Computed values

With PET-OMat-S (machine-learned potential), we obtain for Pb3Si4C3 (R3m) a lowest optical phonon at the zone centre (negative if imaginary) of 17.64 cm⁻¹.
Calculations on Hf2PdS6 (P-1) with SevenNet-0+D3(BJ) (machine-learned potential) (remark: doubtful: it relaxed to a cell whose proportions differ from the given one's by over 8%) yield a lowest optical phonon at the zone centre (negative if imaginary) of 61.19 cm⁻¹.
Calculations on C2H10N2O5 (P21212) (pressure: 2 GPa) with r2SCAN+D3(BJ) yield a lowest optical phonon at the zone centre (negative if imaginary) of 67.74 cm⁻¹.
Calculations on Co2Cu4AgPt (Pmm2) with MACE-MPA-0 (machine-learned potential) yield a lowest optical phonon at the zone centre (negative if imaginary) of 47.17 cm⁻¹.
With r2SCAN, we obtain for CoNiAl (P3m1) (remark: doubtful) a lowest optical phonon at the zone centre (negative if imaginary) of 72.99 cm⁻¹.
Calculations on InGa5BSb7 (R3m) with PET-OMAD-S (machine-learned potential) yield a lowest optical phonon at the zone centre (negative if imaginary) of 18.80 cm⁻¹.
Calculations on Sc2FeAl4Sn2 (I4/mmm) with HSEsol yield a lowest optical phonon at the zone centre (negative if imaginary) of 67.86 cm⁻¹.
Calculations on Pu2O2S (P-3m1) (ε_[0001] = +2.4%, uniaxial) with r2SCAN yield a lowest optical phonon at the zone centre (negative if imaginary) of 80.24 cm⁻¹.
With PBEsol, we obtain for Au3PSe4 (I-42m) a lowest optical phonon at the zone centre (negative if imaginary) of -25.20 cm⁻¹.
Calculations on Cr3Co (Pm-3n) with PET-OMat-S (machine-learned potential) yield a lowest optical phonon at the zone centre (negative if imaginary) of 164.6 cm⁻¹.
Calculations on TiZnBi (I4/mmm) with PET-MAD-S 1.6 (machine-learned potential) yield a lowest optical phonon at the zone centre (negative if imaginary) of 66.24 cm⁻¹.
With PBEsol, we obtain for FeCoPt (Pnma) a lowest optical phonon at the zone centre (negative if imaginary) of 64.40 cm⁻¹.